Simulation summary

According to HSE12s, TiSn₃S₅Se₃ in No. 160 has a computed minimum direct energy gap of 1.051 eV.
At the GW (G₀W₀@HSE06) level, MgH₂CdO₂Cl₂ in No. 156 shows a computed minimum direct energy gap of 5.819 eV.
According to HSE12s, BaTa₂S₆ in No. 162 has a computed minimum direct energy gap of 2.388 eV, a mh* (harmonic average over directions) of 0.656 m0, a Voigt–Reuss–Hill shear modulus of 13.63 GPa, a Young's modulus E in the Hill approximation of 36.91 GPa, an elastic stiffness constant C11 of 95.86 GPa and an elastic stiffness constant C12 of 52.44 GPa.
At the HSE06+BSE level, MgOCl in C2/m shows a binding energy of the first direct exciton of 2.989 eV.
According to DFT (r2SCAN), RuPt₂ in No. 139 has a lattice parameter a of 2.730 Å, a lattice constant c of 11.82 Å, a density ρ of 18.52 g/cm^3 and a ⟨dNN⟩ of 2.703 Å.
At the DFT (PBEsol) level, Al₄N₃P in No. 8 (remark: without LO-TO splitting) shows a top zone-centre optical mode of 641 cm^-1.
At the DFT (r2SCAN) level, MnNiSi₄ in No. 123 shows a heat of formation of -0.19 eV/atom.
At the MACE-MPA-0 (machine-learned potential) level, Y₄Co₄InGa in No. 12 shows a volume per atom of 19.2 Å³/atom.
At the DFT (r2SCAN) level, AuNiSn in No. 129 (in the CuNiSn lattice) shows a c-axis resistivity scaling figure of merit (ρ0λ) of 8.430 10⁻¹⁶ Ω m².
According to PET-OMat-S (machine-learned potential), Ga₂MoWO₈F₂ in No. 115 has a volume per atom of 13.8 Å³/atom.
At the DFT (PBEsol) level, NiPdAg₄ in No. 47 shows a volume per atom of 15.2 Å³/atom.
At the r2SCAN+SOC level, HfW2VC4 in P4/mmm (on the lattice of HfTa2VC4) shows a density of electronic states g(E) within roughly 0.2 eV on either side of the Fermi level of 0.470 states/eV per atom.
According to DFT (r2SCAN), CuGa2AsS2 in I-4m2 has a volume per atom of 20.0 Å³/atom.
According to DFT (PBEsol), cubic ZnS (-3% [001] uniaxial strain, lateral dimensions fixed) has a total energy per atom referenced to zero strain of 7.174 meV per atom and a stress along the uniaxial loading direction (positive for tension) of -3.351 GPa.
According to LAK, PdIn in No. 166 has a volume per atom of 18.8 Å³/atom.
According to MACE-MPA-0 (machine-learned potential), Na₂HfSO₆ in No. 148 has a bulk modulus B of 173 GPa.